Computed values

1. an O vacancy near the interface of nitrided SiO2 on the polar faces of 4H-SiC, 0.6 Å into the amorphous SiO2 from interface 2, the C face, (000-1), of 4H-SiC against nitrided SiO2, total charge +1, reaction: among the atoms of Si-H-C, a step that breaks C-H and forms C-Si and O-H: HSE (remark: one path at one site in one model; the products have a lower arrangement; not checked against measurements) reaction energy ΔEr (EFS − EIS) -0.62 eV
2. a regular Hf-O bond near the interface of orthorhombic Hf0.5Zr0.5O2(100) on amorphous Al2O3, 0.0 Å into the amorphous Al2O3 from interface 1, total charge 0, reaction: among the atoms of Hf-O + H2, a step that breaks Hf-O and H-H and forms Zr-H, Al-H and O-H: HSE (remark: one path at one site in one model; not checked against measurements) reaction energy ΔEr (EFS − EIS) 0.54 eV
3. vacant O site near the interface of orthorhombic-phase HfO2(100) on amorphous SiO2, 1.8 Å into the orthorhombic HfO2 from interface 1, total charge 0, reaction: the O vacancy + H2 → 2 H on its cations: r²SCAN (remark: one path at one site in one model; an end point may not be fully relaxed; the path dips below its end; not checked against measurements) reaction energy ΔEr (EFS − EIS) -1.20 eV
4. a Ga dangling bond (backed by three N) near the interface of SiO2 on the polar faces of GaN, 0.7 Å into the GaN from interface 1, the Ga face, (0001), of GaN against SiO2, total charge 0, reaction: among the atoms of Ga-H + HF, a step that breaks Ga-O and F-H and forms Ga-F and H-H: r²SCAN+rVV10 (remark: one path at one site in one model; the H2 is bound to the site; an end point may not be fully relaxed; the path dips below its end; not checked against measurements) reaction energy ΔEr (EFS − EIS) -0.65 eV